DFT results

r²SCAN+rVV10 predicts that monoclinic (P21/c) Hf0.5Zr0.5O2 with Er on 12.5% of the cation sites and compensating vacancies on 3.12% of the O sites (stress-free, one quasi-random Hf14Zr14Er4O62 cell) has a mean net Bader charge of Er of 2.21 e, a mean net Bader charge of Hf of 2.71 e, a mean net Bader charge of Zr of 2.68 e and a mean net Bader charge of O of -1.36 e.
r²SCAN+rVV10 gives Er-doped polar orthorhombic Hf0.5Zr0.5O2 (Pca2₁) with Er on 6.25% of cation sites and charge-compensating vacancies on 1.56% of O sites ((001) film, 0% biaxial strain, one Hf15Zr15Er2O63 SQS) a mean net Bader charge of Er of 2.20 e, a mean net Bader charge of Hf of 2.73 e, a mean net Bader charge of Zr of 2.69 e and a mean net Bader charge of O of -1.36 e.
r²SCAN+rVV10 gives HfO2 in the tetragonal P42/nmc structure with Er replacing 6.25% of the cations, charge-balanced by vacancies on 1.56% of the O sites (on a (111) polar-phase template at 0% epitaxial strain, in its own energetically favored orientation, one Hf30Er2O63 quasirandom configuration) (remark: the tetragonal cell is distorted, and is tetragonal only on average) a mean net Bader charge of Er of 2.23 e, a mean net Bader charge of Hf of 2.73 e and a mean net Bader charge of O of -1.37 e.